At the r²SCAN+rVV10 level, the band of the O-H stretch of weakly hydrogen-bonded OH bonded to Si (the higher in wavenumber of 2 such; 2 modes per cell) at the reacting site before the step O-SiMe3* + SiCl4 → O-SiCl3* + SiMe3Cl (earlier: SiMe3(NMe2) binds at O-H and loses NMe2 as HNMe2) on Q³ α-cristobalite SiO2(101) surface (4.9 SiOH nm⁻²) (cell area 1.6 nm²) (remark: such values missed their lab check in r2SCAN+rVV10; rough for a hydrogen-bonded group) shows an anharmonic frequency (Morse estimate) of 3556 cm^-1.